Simulation summary

| compound | symmetry | system | theory | remark | ΔEf [eV] |
|---|---|---|---|---|---|
| HfIr6Si4 | P-6m2 | neutral Hf-on-Ir antisite (12-fold site), 33-atom cell, from the pure elements | r²SCAN | - | 1.8 |
| HfTaPd6 | P63/mmc | neutral Pd-on-Hf antisite, 32-atom cell, from the pure elements | HSE | doubtful: it includes the strain energy of another functional's geometry | 2.7 |
| monoclinic Ba2GeNAs | P2_1/m, #11 | neutral Vac(As) center, 40-site supercell, all Δμ = 0 relative to the elemental phases | N12 | doubtful: it includes the strain energy of another functional's geometry | 1.9 |
| CsMg2Cd2As3 | P4mm | neutral Cd vacancy, 32-atom cell, from the pure elements | HSE | doubtful: it includes the strain energy of another functional's geometry | 2.2 |
| monoclinic YPd8Cu4 | C2/m, #12 | neutral Vac(Cu) center, 26-site supercell, all Δμ = 0 relative to the elemental phases | HSE | doubtful: it includes the strain energy of another functional's geometry | 1.3 |
| tetragonal Pt5ZnAs | P4/mmm, #123 | neutral Pt(i) center, 28-site supercell, all Δμ = 0 relative to the elemental phases | GGA-PBEsol | - | 2.1 |
| cubic ZrTiMoPd | F-43m, #216 | neutral Vac(Mo) center, 32-site supercell, all Δμ = 0 relative to the elemental phases | HSE | doubtful: it includes the strain energy of another functional's geometry | 1.0 |
| ScSi2NbO8 | I-4 | neutral F interstitial, 48-atom cell, from the pure elements | HSE | doubtful: it includes the strain energy of another functional's geometry | 2.3 |